First-principles data

Calculations on an Al atom (bonded to 5 O at 1.85 to 1.91 Å; 2.4 Å from the defect's centre; 0.7 Å into the amorphous Al2O3 from the interface) at an O vacancy (charge +2; 0.4 Å into the amorphous Al2O3 from the interface) in a stack of a-Al₂O₃ on a-In₃GaZn₂O₈ with HSE06 ΔSCF (remark: atoms' shifts narrowly missed their lab check; one small model of the interface; includes a wider rearrangement of the stack; the frozen core made Al's shifts 12% off in test molecules) yield an Al 2p binding energy shift relative to the average inside the defect-free amorphous Al₂O₃ of 0.97 eV.